Simulation summary

r²SCAN+rVV10//rev-vdW-DF2 predicts that the reaction cyclo[C(C(CH2)(CH3))CHCHC(CH3)CHCH]* → cyclo[C(C(CH)(CH3))CHCHC(CH3)CHCH]* + H* on Ru(10-11) (remark: the same calculation in rev-vdW-DF2 missed its lab check) has an activation barrier from the adsorbed reactant of 0.44 eV and an energy of the transition state relative to the gas-phase reactant of -4.29 eV.
RPBE ΔSCF on r²SCAN+rVV10 geometries gives a surface Mo atom (bonded to 2 O and 10 Mo, and to Cl of the adsorbate; 1.1 Å below the adsorbate-free surface's top heavy atom; one of 2 alike) beside reacted Si2Cl6 (split into Cl4Si2 (on O) and 2 × Cl (on Mo)) on Mo(110)-(2×1) with 0.5 ML of O in threefold hollow sites (adsorbed at a surface density of 0.89 × 10¹⁴ per cm²) (remark: its lab check passed, but had no case like this; other products may be lower) a core-level Mo 3d5/2 binding energy (from the Fermi level, calibrated to one measured line) of 228.27 eV and a core-level Mo 3d5/2 binding-energy shift (relative to the substrate's own line) of 0.37 eV.
r²SCAN ΔSCF on r²SCAN+rVV10 geometries gives a surface Al atom (bonded to 5 O, and to P of the adsorbate; 2.0 Å below the adsorbate-free surface's top heavy atom) beside intact adsorbed PH3 on a-Al₂O₃ (7.2 OH/nm²) (adsorbed at a surface density of 0.90 × 10¹⁴ per cm²) (remark: its lab check passed, but had no case like this; one small patch, and a learned potential made the glass; the surface is metastable, as it has a lower form; its calibration, in a metal, may not carry over) a core-level Al 2p3/2 binding energy (from the vacuum level of the adsorbate-free surface, calibrated to one measured line) of 79.84 eV.
RPBE//rev-vdW-DF2 gives BN on Si-terminated CoSi₂(111) (remark: the same calculation in rev-vdW-DF2 missed its lab check) a formation energy (against BH3(g), NH3(g) and H2(g)) of 0.11 eV.
PBEsol (partly with r²SCAN force constants) + T-matrix and Boltzmann transport predicts that a phosphorus-on-oxygen substitution in rhombohedral ZnInGaO₄ (indium gallium zinc oxide) (space group R3m, no. 160) (ordered configuration, Ga3Zn1-coordinated O site, defect charge -1, 1×10²⁰ defects per cm³, scattering by free carriers not included, in the relaxation time approximation at 300 K) (remark: the same calculation in r2SCAN missed its lab check on dopants that give free carriers; the defect's scattering is probably a little low; the real, disordered material conducts heat much less well) has a phonon frequency (below which 50% of the heat is carried) of 1.3 THz and a phonon mean free path (below which 50% of the heat is carried) of 290 nm.
PBEsol gives Pca21-phase Hf₀.₅Zr₀.₅O₂ doped with 6.25% La and 3.12% Si (cation-site basis) and containing 1.56% compensating O vacancies (O-site basis) (unstressed, one Zr₁₅Hf₁₄La₂SiO₆₃ SQS, uniform polarization inversion, SA-type oxygen displacement across the cation planes, Pbcm structure on the path) (remark: the same calculation in r2SCAN+rVV10 missed its lab check; includes an atom's hop to another site; real films switch at far lower fields) an intrinsic coercive field from the path's steepest slope (forward) of 13.2 MV/cm and an intrinsic coercive field from the path's steepest slope (backward) of 31.7 MV/cm.
HSE06 ΔSCF on r²SCAN+rVV10 geometries predicts that a surface N atom (bonded to 4 Ga; 0.8 Å below the surface's top heavy atom; N-Ga 1.91 to 1.96 Å; one of 3 alike) of GaN(0001), with H on three in four of the top Ga atoms (remark: its lab check passed, but had no case like this; the slab has an unscreened polarization field) has a core-level N 1s binding energy (from the vacuum level, calibrated to one measured line) of 402.52 eV.
PBEsol + Boltzmann transport with electron-phonon scattering predicts that CsCl-type LiHg (remark: the same calculation in r2SCAN missed its lab check on Hall coefficients for a constant mean free path) has an ordinary weak-field Hall coefficient at 295 K (negative if electron-like) of -0.982 ×10⁻¹⁰ m³/C and a phonon-limited Hall mobility at 295 K of 11 cm²/(V s).
ωB97M-V//ωB97X-D3(BJ) predicts that gaseous InMeBr (name: bromo(methyl)indium) has a change in the cation's energy on relaxing from the neutral's geometry of -1.07 eV and a change in the anion's energy on relaxing from the neutral's geometry of -0.44 eV.
RPBE predicts that the Σ59 (553)[1-10] symmetric tilt grain boundary in rock-salt HfN (remark: not checked against measurements; a lower structure may exist; the cut leaves faces that lie above the crystal's plain ones; may depend on the cell's size) has a work of separation of 2.81 J/m².
r²SCAN predicts that a freestanding [0001]-oriented nanowire, 1.06 nm in diameter, of hexagonal WC (tungsten carbide) (space group P6̄m2, no. 187) (24-atom W₁₂C₁₂ repeat unit, axial transport at 300 K, atomic-sphere projection) (remark: magnetic here, unlike the bulk, perhaps spuriously; functionals differ widely on its moments) has a share of the ballistic conductance (on the undercoordinated atoms) of 67.0 %.
r²SCAN+rVV10 predicts that a top Al atom (originally bonded to 6 F) on α-AlF₃(011̄2) at the hexacoordinated surface site (1.92 nm² slab cell) has a Bader charge of the Al atom of 2.66 e and a length of the Al atom's shortest bond to the surface of 1.84 Å.